First-principles data

Calculations on AuAgCl6 (space group P312) with SevenNet-0 (machine-learned potential) (remark: without LO-TO splitting) yield a highest phonon wavenumber at q = 0 (without LO–TO splitting) of 233 cm^-1.
With LDA, we obtain for IrPd₃ (space group Pm-3m) (remark: without LO-TO splitting) a highest phonon wavenumber at q = 0 (without LO–TO splitting) of 239 cm^-1.
With PET-MAD-S 1.6 (machine-learned potential), we obtain for TiCu₃Al₈ (space group C222) (remark: without LO-TO splitting) a highest phonon wavenumber at q = 0 (without LO–TO splitting) of 427 cm^-1.
With PBEsol, we obtain for GdPdAl (space group Pnma) (remark: without LO-TO splitting) a highest phonon wavenumber at q = 0 (without LO–TO splitting) of 280 cm^-1.
With GFN1-xTB (tight binding), we obtain for Al₅As₄P (space group I-4) (remark: without LO-TO splitting) a highest phonon wavenumber at q = 0 (without LO–TO splitting) of 400 cm^-1.
Calculations on C₄H₃Cl₂NS (space group P2₁/c) (at 3 GPa) with HSE06+D3(BJ) (remark: without LO-TO splitting) yield a highest phonon wavenumber at q = 0 (without LO–TO splitting) of 3290 cm^-1.
Calculations on LuHgSn2 (space group P4/nmm) with PET-OMAD-S (machine-learned potential) (remark: without LO-TO splitting) yield a highest phonon wavenumber at q = 0 (without LO–TO splitting) of 137 cm^-1.
Calculations on Bi₂SeO₆ (space group Ccce) with MACE-MPA-0 (machine-learned potential) (remark: without LO-TO splitting) yield a highest phonon wavenumber at q = 0 (without LO–TO splitting) of 773 cm^-1.
Calculations on AlW₅ (space group C2/m) with HSE12s (remark: without LO-TO splitting) yield a highest phonon wavenumber at q = 0 (without LO–TO splitting) of 329 cm^-1.
With PET-OMat-S (machine-learned potential), we obtain for La₂CoAg (space group P2₁/m) (remark: doubtful: it relaxed to a cell whose proportions differ from the given one's by over 8%; without LO-TO splitting) a highest phonon wavenumber at q = 0 (without LO–TO splitting) of 139 cm^-1.
With AM05, we obtain for Ag3BiO4 (space group P-43m) (remark: without LO-TO splitting) a highest phonon wavenumber at q = 0 (without LO–TO splitting) of 428 cm^-1.
With MACE-MPA-0 (machine-learned potential), we obtain for Ta₃TiCr₂Pt₂ (space group I4mm) (remark: without LO-TO splitting) a highest phonon wavenumber at q = 0 (without LO–TO splitting) of 215 cm^-1.